Calculated properties

Compound, Space group, Method, Result
Na–O pair in Al20Ga16N36, -, VASP (PBE+U), Et − Ev 1.393 eV; hole capture barrier height 0.425 eV; temperature position of the DLTS peak 669 K
LiCu3TiSe4, P-43m, DD-r2SCANH with spin-orbit coupling, lowest direct band-to-band transition energy minus band gap in DD-r2SCANH 0.48 eV
ordered MgPtSn0.5Si0.5, "P2_1/m, No. 11", r2SCAN meta-GGA, volume per atom 17.8 Å^3/atom
Be2PoTe, I-42d, HSE06 hybrid DFT, calculated smallest direct gap 2.37 eV
ordered Al2Te1.5S1.5, "Cm, No. 8", HSE06 hybrid DFT, calculated band gap 3.15 eV
AlCuS2(0 1 0) surface, "Cm, No. 8", "HSE06, with the vacuum from r2SCAN+rVV10", E_vac − E_VBM (HSE06) 5.72 eV; HSE06 electron affinity of the most stable surface 3.41 eV
Pt3CaSrBa, "Cmcm, No. 63", r2SCAN+rVV10, net spin moment 0.00 Bohr magnetons per atom
AlZn2AgSe4, "I-42m, No. 121", HSE06 hybrid DFT, calculated smallest direct gap 2.26 eV
ZnRh3B, "Pm-3m, No. 221", r2SCAN meta-GGA, volume per atom 13.1 Å^3/atom
Sc2SrSb, "Cmcm, No. 63", r2SCAN+rVV10, volume per atom 28.9 Å^3/atom
ZnCuCsS2, "I-4m2, No. 119", r2SCAN+rVV10, volume per atom 21.9 Å^3/atom
LaTh3N5, R3m, r2SCAN meta-GGA, volume per atom 17.5 Å^3/atom